Computed values

With GGA-PBE, we obtain for L1_2-ordered Pd3Au with Au richness of 1 an avg. workfunction of 5.22 eV, a scatter in the work function φ of 12 meV and a mean surface stress of 0.656 N/m.

Calculations on YZn (B2) at Zn richness 0.8 with GGA-PBE yield an avg. workfunction of 3.38 eV and a mean surface stress of 0.732 N/m.

With VASP (PBEsol), we obtain for L1_2-ordered Ni3Pt with Pt richness of 1 an avg. workfunction of 5.34 eV, a scatter in the work function φ of 120 meV and a mean surface stress of 2.63 N/m.